Q: What does HSE06 hybrid DFT give for fluorcaphite (SrCa₄P₃O₁₂F)?
A: The calculated Eg (direct) is 7.51 eV and the calculated band gap with SOC is 7.48 eV.

Q: What does HSE06 hybrid DFT give for triclinic iron titanium oxide Fe₄Ti₂O₉ in P-1?
A: The calculated Eg (direct) is 1.52 eV.

Task: estimate the r2SCAN+SOC result for Li2AcBS4 in I-42m.
Answer: bandgap (r2SCAN, SOC included) 2.29 eV

Q: What does r2SCAN meta-GGA give for ZrFeIr4Zn2 in P4/mmm?
A: The perceptual lightness L* is 79, the a* (CIELAB colour) is 0.00, the b* value is -1 and the CIELAB chroma is 1.

Q: What does r2SCAN+rVV10 give for monoclinic ordered Rb₀.₂₅K₀.₅Na₀.₂₅I in P2/m?
A: The occupation n_4p per Rb atom is 6.0, the occupied Rb 4p band centre relative to the VBM is -9.27 eV, the occupation n_3p per K atom is 6.0, the occupied K 3p band centre relative to the VBM is -12.35 eV, the occupation n_5p per I atom is 5.7 and the occupied I 5p band centre relative to the VBM is -0.62 eV.

Q: What does r2SCAN meta-GGA give for monoclinic La₂PdZn intermetallic in P2₁/m?
A: The average Bader charge of La is 1.24 e, the average Bader charge of Pd is -1.56 e and the average Bader charge of Zn is -0.92 e.

Task: estimate the r2SCAN meta-GGA result for NbRhPt4 in C2/m.
Answer: mean Bader basin volume V_Bader of Nb 11.6 Å^3, mean Bader basin volume V_Bader of Rh 14.2 Å^3 and mean Bader basin volume V_Bader of Pt 16.5 Å^3

Task: estimate the r2SCAN meta-GGA result for tetragonal Zr₃Mn₂Au intermetallic in P4/mmm.
Answer: bandwidth of hyperbolic dispersion 0.00 eV and average interband ε₂ between 800 and 2500 nm 31

Task: estimate the r2SCAN meta-GGA result for monoclinic Y₆GeS₅ in C2/m.
Answer: real part of the dielectric constant at a wavelength of 633 nm 0.12 and imaginary relative permittivity (2nk) at 633 nm 1.8

Task: estimate the HSE06 hybrid DFT result for Ca6N3IBr2 in P-3m1.
Answer: calculated Eg (direct) 3.55 eV, calculated band gap with SOC 3.15 eV and calculated minimum vertical band gap in the presence of SOC 3.31 eV

Task: estimate the r2SCAN meta-GGA result for rhombohedral lanthanum nickel platinum boride La₂NiPt₆B in R-3m.
Answer: occupation n_5d per La atom 2.0, lanthanum 5d band centre (filled states only, Fermi level at zero) -3.21 eV, occupation n_4f per La atom 0.2, lanthanum 4f band centre (filled states only, Fermi level at zero) -2.52 eV, occupation n_3d per Ni atom 8.7 and nickel 3d band centre (filled states only, Fermi level at zero) -2.14 eV

Task: estimate the r2SCAN meta-GGA result for rhombohedral Li₃Pd₃Zn₂ intermetallic in R3m.
Answer: real part of the dielectric constant at a wavelength of 633 nm -8.9 and imaginary relative permittivity (2nk) at 633 nm 11

Q: What does r2SCAN meta-GGA give for monoclinic Mg₃Ag₂Au₂ intermetallic in C2/m?
A: The reflectance (λ = 450 nm) is 76 %, the reflectance (λ = 550 nm) is 73 %, the reflectance (λ = 633 nm) is 74 % and the reflectance (λ = 650 nm) is 76 %.

Q: What does r2SCAN meta-GGA give for tetragonal Ca₂PdPt₃Ga₄ intermetallic in P-4m2?
A: The DOS at the Fermi level is 0.48 per eV per atom.

Task: estimate the r2SCAN+rVV10 result for triclinic C₁₃H₄BF₁₀NO₂S in P-1.
Answer: shortest H–N bond length 1.03 Å, shortest C–H bond length 1.09 Å, shortest C–F bond length 1.33 Å, distance between nearest carbon atoms 1.38 Å, shortest B–N bond length 1.40 Å and shortest O–S bond length 1.43 Å

Q: What does HSE06 hybrid DFT give for Cu2O3 in Cmmm?
A: The magnitude of the largest Cu magnetic moment within atomic spheres is 1.04 Bohr magnetons and the magnitude of the largest O magnetic moment within atomic spheres is 0.35 Bohr magnetons.

Q: What does r2SCAN shifted to the HSE06 gap+SOC give for orthorhombic ZnNa₂Po₂ in Ibam?
A: The static refractive index n(0) is 2.87, the clamped-ion dielectric permittivity ε(∞) is 8.22, the refractive index n (λ = 589 nm) is 3.29, the Δn(λ → ∞) is 0.171, the birefringence Δn at 589 nm is 0.384 and the direct optical absorption onset E_onset at 1 μm⁻¹ is 1.05 eV.

Q: What does r2SCAN meta-GGA give for monoclinic lithium lead gold sulfide LiPbAuS₂ in P2/c?
A: The energy above the hull (EAH) is 54 meV per atom, the cohesive energy (E_coh) is 3.45 eV per atom, the density is 7.01 g/cm^3 and the formation enthalpy with spin-orbit coupling is -0.653 eV per atom.

Q: What does r2SCAN meta-GGA give for orthorhombic strontium calcium silicide SrCaSi in Pnma?
A: The ∂Eg/∂p is -28.8 meV/GPa, the calculated band gap volume deformation potential is 1.07 eV, the calculated derivative of the smallest direct gap with respect to ln V is 1.10 eV and the bulk modulus is 37.1 GPa.

Task: estimate the r2SCAN meta-GGA result for orthorhombic titanium palladium arsenide Ti₂Pd₈As in Immm.
Answer: partial DOS of Ti 3d states at EF per eV and Ti atom 0.66, partial DOS of Pd 4d states at EF per eV and Pd atom 0.14, partial DOS of As 4s states at EF per eV and As atom 0.025 and partial DOS of As 4p states at EF per eV and As atom 0.16

Task: estimate the r2SCAN+rVV10 result for monoclinic strontium scandium selenide SrSc₂Se₄ in P2/m.
Answer: electron effective mass mn* (density of states) 0.79 m₀, 300 K effective density of conduction-band states NC 1.8e+19 per cm³, energy offset of the second conduction band from the first 0.90 eV, mh* 0.49 m₀, hole DOS effective mass 0.66 m₀ and effective density of states for holes at room temperature 1.4e+19 per cm³

Q: What does r2SCAN meta-GGA give for orthorhombic strontium rhodium antimonide SrRhSb in Pnma?
A: The partial DOS of Sr 4d states at EF per eV and Sr atom is 0.34, the partial DOS of Rh 4d states at EF per eV and Rh atom is 0.76, the partial DOS of Sb 5s states at EF per eV and Sb atom is 0.037 and the partial DOS of Sb 5p states at EF per eV and Sb atom is 0.53.

Q: What does r2SCAN meta-GGA give for 99Ru Mössbauer spectroscopy of tetragonal zinc ruthenium oxide ZnRu₂O₆ in P4₂/mnm?
A: The ruthenium isomer shift referenced to metallic ruthenium is 0.04 mm/s, the quadrupole coupling eQV_zz at the Ru site is -0.22 mm/s, the main component Vzz of the EFG tensor at Ru is -2.81 ×10²¹ V/m² and the asymmetry parameter of the electric field gradient at Ru is 0.97.

Q: What does r2SCAN+U give for monoclinic NiCaH₃BP₂O₁₀ in C2/c?
A: The ∂Eg/∂p is 33.4 meV/GPa, the calculated band gap volume deformation potential is -2.65 eV, the calculated derivative of the smallest direct gap with respect to ln V is -2.71 eV, the logarithmic volume derivative of the magnetic moment is -0.01 and the bulk modulus is 79.4 GPa.